When rock-salt NaBr [Fm-3m] is calculated with MACE-MPA-0 (machine-learned potential), the B0 is 19 GPa. Experiment gives it a bulk modulus of 19.6 GPa (single crystal, 298 K, from single-crystal elastic constants).
We ran MACE-MPA-0 (machine-learned potential) on SrPd3Pt2 [Cmmm, no. 65] and found that its B0 is 116 GPa.